Computed values

- CuLaSTe (space group P2_1/c), ε_biax = +0.75% in the (010) plane: PBEsol harmonic average of the effective mass of holes over crystal directions 0.302 mₑ, energy difference ΔE with respect to the unstrained lattice 0.848 meV atom⁻¹, average of the two in-plane principal stresses (tension taken as positive) 0.889 GPa
- Ga4TeSeS2, sheet, +4% biaxial strain in its plane: r²SCAN (remark: doubtful) harmonic average of the effective mass of holes over crystal directions 1.498 mₑ